Calculated properties

At the DFT (PBE) level, the yttrium indium nitride YInN2 (R-3m, rhombohedral) (remark: without LO-TO splitting) shows a highest zone-center phonon of 528 cm⁻¹.